Ge(111):H (1 H per top Ge), etch step (*Ge)SiH2F + H2O(g) → *GeH + SiH2F(OH)(g) (H2O breaking the last Si-Ge back bond), 1.25 nm² cell | r2SCAN+rVV10 (remark: its k-points omit Γ, so the gap may be too wide) | lowest unoccupied level of the slab (after the step, with any gaseous product gone, relative to vacuum): -3.20 eV